{"compound": "B27 TiSi", "system": "(001) facet, 7.4 Å thick film", "method": "GGA-PBEsol", "specific surface energy [J/m2]": 2.7}
{"compound": "ordered Hf0.5Zr0.5Ge0.5Si0.5O4", "space_group": "I-4, No. 82", "method": "revPBE", "calculated largest eigenvalue gap in the neighborhood of the Fermi level [eV]": 4.354, "calculated HOMO-LUMO gap [eV]": 4.354}
{"compound": "NbP", "space_group": "I41md, No. 109", "system": "(110) facet, 4.7 Å thick film", "method": "GGA-PBEsol", "work function [eV]": 4.7}
{"compound": "ordered Ta0.5Nb1.5O5", "space_group": "Pm, No. 6", "method": "GGA-PBE", "volume per atom [A^3/atom]": 18}
{"compound": "diamond (C)", "system": "(111) facet, H-terminated 4.1 Å slab", "method": "GGA-PBE", "calculated band-gap energy [eV]": 3.0, "lab value": "bulk C (diamond, Fd-3m): band gap = 5.5 eV (bulk)"}
{"compound": "ordered In0.5Ga1.5S3", "space_group": "R3, No. 146", "system": "neutral interstitial indium, 30-atom host supercell, chemical potentials taken from the elemental phases", "method": "GGA-PBEsol", "remark": "doubtful: it includes the strain energy of another functional's geometry", "ΔEf [eV]": 0.7}
{"compound": "β-ZrSi", "space_group": "Cmcm", "system": "(001) surface, 5.7 Å film", "method": "DFT-LDA", "work function [eV]": 4.0}
{"compound": "TiWN2", "space_group": "Pmm2, No. 25", "system": "neutral titanium-on-tungsten antisite, 32-atom host supercell, chemical potentials taken from the elemental phases", "method": "GGA-PBEsol", "remark": "doubtful", "ΔEf [eV]": -1.8}